* CuAu-ordered GaAlAs2 (P-4m2, tetragonal), Ni-on-Ga substitution, alloy with ordered site occupancies: DD-RSH-CAM d_min(Ni–As), q = 0 2.47 Å, displacement of Ni from the lattice site in charge state 0 0.08 Å, d_min(Ni–As), q = -1 2.47 Å, displacement of Ni from the lattice site in charge state -1 0.08 Å